Q: What does optB88-vdW//rev-vdW-DF2 give for decomposition of surface-bound Ir(cyclo-C(CH2CH2)CHCHCHCH) to adsorbed Ir and adsorbed cyclo-C(CH2CH2)CHCHCHCH on iridium (100) (remark: the same calculation in rev-vdW-DF2 missed its lab check; an adsorbate's ring lies on the surface, and has nearly left its metal; the surface itself rearranges; the barrier may be far too high, as the path may not begin at the reactant's lowest pose; only an estimate, as no saddle converged)?
A: The activation barrier from the adsorbed reactant is 0.59 eV.